Calculations on a freestanding sheet of TiSeS with GGA-PBE (remark: doubtful: the cell and its end members may not have kept one structure) yield a mixing energy relative to isostructural TiS$_2$ and TiSe$_2$ sheets of -7.321 meV per atom.